Simulation summary

1. InGaZnO4 (amorphous, quench rate = 270 K/ps), In atom (bonded to 5 O; to 6 O without the defect; 2.36 Å from the defect) at an O vacancy (charge +2; the missing O was bonded to 2 In and 2 Zn; nearest metals In at 2.4 Å, Zn at 2.4 Å, In at 2.4 Å, Zn at 2.5 Å and Zn at 3.2 Å): r2SCAN meta-GGA (remark: not checked against measurements; a learned potential made the glass; without the cell's charged background, about 0.2 eV higher per unit of positive charge; with the core hole its sign may differ) In 1s XPS binding energy shift (initial-state approximation) referenced to the mean of all In sites in the defect-free film 0.57 eV, defect-induced initial-state shift in the In 1s binding energy of the same atom 0.28 eV